Calculated properties

We ran DFT-r2SCAN on Tc2Ba3O7 [No. 139] and found that its distance between the nearest technetium and oxygen atoms is 2.02 Å and its distance between the nearest barium and oxygen atoms is 2.71 Å.
We ran r2SCAN+rVV10 on Ti2Hg3Cs2S8 [No. 2] and found that its distance between the nearest titanium and sulfur atoms is 2.26 Å, its distance between the nearest mercury and sulfur atoms is 2.35 Å and its distance between the nearest cesium and sulfur atoms is 3.59 Å.
We ran DFT-r2SCAN on CoTi2 [No. 227] and found that its distance between the nearest titanium and cobalt atoms is 2.47 Å.
When La4Sb3Te [No. 13] is calculated with r2SCAN+rVV10, the distance between the nearest lanthanum and antimony atoms is 3.21 Å and the distance between the nearest lanthanum and tellurium atoms is 3.29 Å.
When CuRh3La6 [No. 11] is calculated with DFT-r2SCAN, the distance between the nearest lanthanum and rhodium atoms is 2.80 Å and the distance between the nearest lanthanum and copper atoms is 3.11 Å.
We ran DFT-r2SCAN on Au4Si [No. 121] and found that its distance between the nearest gold and silicon atoms is 2.49 Å.
When Zn3Pd8As2 [No. 65] is calculated with DFT-r2SCAN, the distance between the nearest palladium and arsenic atoms is 2.50 Å and the distance between the nearest palladium and zinc atoms is 2.53 Å.
When Bi2AuRb2Cs3 [No. 166] is calculated with r2SCAN+rVV10, the distance between the nearest gold and bismuth atoms is 2.74 Å, the distance between the nearest rubidium and bismuth atoms is 3.74 Å, the distance between the nearest cesium and gold atoms is 3.76 Å and the distance between the nearest cesium and rubidium atoms is 3.96 Å.
We ran DFT-r2SCAN on AlCu3Ba2Ge4 [No. 115] and found that its distance between the nearest copper and germanium atoms is 2.53 Å, its distance between the nearest aluminum and germanium atoms is 2.61 Å and its distance between the nearest barium and germanium atoms is 3.34 Å.
We ran DFT-r2SCAN on Pd4La2Si3P [No. 99] and found that its distance between the nearest silicon and phosphorus atoms is 2.33 Å, its closest Si–Si contact distance is 2.40 Å, its distance between the nearest palladium and silicon atoms is 2.46 Å, its distance between the nearest lanthanum and phosphorus atoms is 3.19 Å and its distance between the nearest lanthanum and silicon atoms is 3.23 Å.
When Ca3SbP [No. 12] is calculated with r2SCAN+rVV10, the distance between the nearest calcium and phosphorus atoms is 2.72 Å and the distance between the nearest calcium and antimony atoms is 3.13 Å.
When SrPtF5 [C2/c] is calculated with DFT-r2SCAN, the distance between the nearest platinum and fluorine atoms is 1.96 Å and the distance between the nearest strontium and fluorine atoms is 2.36 Å.